First-principles data

We ran B3LYP on NaAg₂CuI₄ (sodium silver copper iodide) (space group P-42m, no. 111) (remark: doubtful: it includes the strain energy of another functional's geometry) and found that its energy of mixing from Na3CuI4 and Ag3CuI4 in the P-43m structure is 1.491 meV/atom.